Compound, Case, Functional, Energy of substitution [eV]
NaCl-type SrO, "In incorporated on the Sr sublattice (InSr), 1 in 16", vdW-DF2, 4.26